First-principles data

- WMoSe2Te2 (space group P-6m2), -2.25% biaxial strain in the (0001) plane, other dimensions held: PBEsol+D3(BJ) (remark: doubtful) average ε$_{∞}$ 17.75